Calculated properties

PBEsol predicts that AuBaIn3(100) (space group I4mm, #107) (4.7 Å slab) has a density of states within about 0.2 eV of the Fermi level of 0.856 states/eV per atom.
r²SCAN+SOC gives Ge3La2Mg6(10-10) (space group P-62m, #189) (14.2 Å slab) a density of states within about 0.2 eV of the Fermi level of 0.363 states/eV per atom.
r²SCAN+D3(BJ)-ATM predicts that the (010) surface of Zr2Ti3Ge4 (space group P21/c) (10.3 Å film) has a density of states within about 0.2 eV of the Fermi level of 0.709 states/eV per atom.
HSE06 predicts that a slab model of the (11-20) surface of BiHfSbZr (~10 Å thick, outermost Bi replaced by Sn) has a density of states within about 0.2 eV of the Fermi level of 0.490 states/eV per atom.
HSE06 predicts that MnNi5(100) (space group Cmmm, #65) (5.2 Å slab) has a density of states within about 0.2 eV of the Fermi level of 0.141 states/eV per atom, a spin polarisation near the Fermi level of 37.81 % and a largest spin moment on one atom of 4.245 μB.
r2SCAN predicts that Sc5Se4Si(100) (space group I4/m, #87) (17.1 Å slab) has a density of states within about 0.2 eV of the Fermi level of 0.457 states/eV per atom.
PBEsol predicts that a slab model of the (100) surface of BaBiIn3 (slab thickness of about 7 Å) (remark: doubtful) has a density of states within about 0.2 eV of the Fermi level of 0.528 states/eV per atom.
r2SCAN predicts that the (010) surface of Ba2Cu3O5 (space group Immm) (3.9 Å film) has a density of states within about 0.2 eV of the Fermi level of 0.270 states/eV per atom.
HISS gives CoTi4(100) (space group I4/m, #87) (14.0 Å slab) a density of states within about 0.2 eV of the Fermi level of 0.660 states/eV per atom.
HSEsol+SOC predicts that RhPt2Ni2Al5 (space group P4/mmm) has a density of states within about 0.2 eV of the Fermi level of 0.287 states/eV per atom.
TM predicts that HfMoSi4(110) (space group P4/mmm, #123) (6.8 Å slab) has a density of states within about 0.2 eV of the Fermi level of 0.639 states/eV per atom.
r2SCAN gives the (010) surface of La3SnSb2 (space group Immm) (9.7 Å film) a density of states within about 0.2 eV of the Fermi level of 0.613 states/eV per atom.
r²SCAN+rVV10 predicts that B2Ni3Pt2 (space group C2/m, #12) has a density of states within about 0.2 eV of the Fermi level of 0.452 states/eV per atom.
HSE06 predicts that a slab model of the (110) surface of BiSn2Sr2 (around 9 Å in thickness, indices relative to the ordered structure's axes, outermost Sn exchanged for In) has a density of states within about 0.2 eV of the Fermi level of 0.475 states/eV per atom.
HSE12s gives AlCu3Ni4(100) (space group I4/mmm, #139) (7.2 Å slab) a density of states within about 0.2 eV of the Fermi level of 0.344 states/eV per atom.
LDA gives the (11-20) surface of BaSrZnAl (space group R3m) (8.9 Å film) a density of states within about 0.2 eV of the Fermi level of 1.230 states/eV per atom.
r2SCAN gives Al6Ge2Rh(10-10) (space group P-62m, #189) (11.6 Å slab) a density of states within about 0.2 eV of the Fermi level of 0.285 states/eV per atom.
r²SCAN+SOC predicts that the (110) surface of ScPt5Zn4 (space group P4/mmm) (6.1 Å film) (remark: doubtful) has a density of states within about 0.2 eV of the Fermi level of 0.380 states/eV per atom.
PBEsol predicts that Ce2Cu2Mg(100) (space group P4/mbm, #127) (3.9 Å slab) (remark: doubtful) has a density of states within about 0.2 eV of the Fermi level of 3.731 states/eV per atom.
BEEF-vdW gives NSr(001) (space group C2/m, #12) (13.3 Å slab) a density of states within about 0.2 eV of the Fermi level of 0.698 states/eV per atom.
mBEEF predicts that Ag2AuMg3(110) (space group P4/mmm, #123) (9.3 Å slab) (remark: doubtful) has a density of states within about 0.2 eV of the Fermi level of 0.301 states/eV per atom.
AM05 gives BiSb3Te6 (space group Imm2, #44) a density of states within about 0.2 eV of the Fermi level of 0.655 states/eV per atom.
mBEEF gives Pt2Te(0001) (space group P63/mmc, #194) (4.3 Å slab) a density of states within about 0.2 eV of the Fermi level of 0.707 states/eV per atom.
vdW-DF2 gives Ca4InPd(100) (space group C2/c, #15) (8.5 Å slab) a density of states within about 0.2 eV of the Fermi level of 0.801 states/eV per atom.
HSE06 gives Ag2AlTi(110) (space group P4/mmm, #123) (8.4 Å slab) a density of states within about 0.2 eV of the Fermi level of 0.389 states/eV per atom, a spin polarisation near the Fermi level of 17.42 % and a largest spin moment on one atom of 1.603 μB.
r2SCAN gives SrCa3Cu4 (space group P3m1) a density of states within about 0.2 eV of the Fermi level of 0.519 states/eV per atom.
r²SCAN+SOC gives CaRu4Sn6(001) (space group I-42m, #121) (9.8 Å slab) a density of states within about 0.2 eV of the Fermi level of 0.723 states/eV per atom.
HSE06 predicts that L21 AlCu2Mn has a density of states within about 0.2 eV of the Fermi level of 0.252 states/eV per atom, a spin polarisation near the Fermi level of -14.90 % and a largest spin moment on one atom of 4.092 μB. In experiments on it, the ordered moment is 4 μB (Heusler, for Mn).
r²SCAN+SOC predicts that C2Hf3N2Zr(010) (space group C2/m, #12) (6.5 Å slab) has a density of states within about 0.2 eV of the Fermi level of 0.545 states/eV per atom.
PBEsol gives a slab model of the (001) surface of Al4MoTi (~12 Å slab cut parallel to {001} of the tetragonal parent structure, with Nb occupying the outermost Ti sites) a density of states within about 0.2 eV of the Fermi level of 0.715 states/eV per atom.
r2SCAN gives AuFe2Pt(110) (space group P4/mmm, #123) (7.6 Å slab) a density of states within about 0.2 eV of the Fermi level of 0.628 states/eV per atom, a spin polarisation near the Fermi level of -58.41 % and a largest spin moment on one atom of 3.218 μB.
N12 predicts that ScZr7(010) (space group Immm, #71) (9.8 Å slab) has a density of states within about 0.2 eV of the Fermi level of 1.397 states/eV per atom.